Computed values

Crystal; Space group; System; Theory; Remark; CBM depth below vacuum [eV]
ordered Mg0.5Zn0.5Te(11-20) surface; P3m1; 6.7 Å thick film; GGA-PBE; -; 3.30
zinc-blende SnC; F-43m; (110) surface, 5.4 Å film, hydrogen-capped; GGA-PBE; -; 2.37
ordered WTe1.25Se0.75; -; two-dimensional (2D) nanosheet; GGA-PBEsol; doubtful; 3.43
Sn3PtSe8; C2/m; two-dimensional (2D) nanosheet, 1L nanosheet; vdW-DF-cx; -; 4.98
ordered Zr0.5Ti0.5O2; -; slab cut parallel to the (100) plane, approximately 10 Å thick; r2SCAN meta-GGA; -; 3.86
InGaSSe; P3m1; sheet, 3 layers; DFT-LDA; -; 5.08
Mg2SnBr6; C2/m; two-dimensional (2D) nanosheet, 1L nanosheet; HSE06@PBE; -; 3.15
MgV2O6; C2/m; (010) surface, 6.9 Å film; GGA-PBEsol; -; 4.76